an O vacancy near the interface of nitrided SiO2 on the polar faces of 4H-SiC (0.9 Å into the amorphous SiO2 from interface 1, the Si face, (0001), of 4H-SiC against nitrided SiO2, at a site bonded to 2 Si) was studied in HISS (remark: one site in one model; the same calculation in HSE06 missed its lab check), where its +2/0 CTL referenced to the 4H-SiC VBM equals 0.57 eV.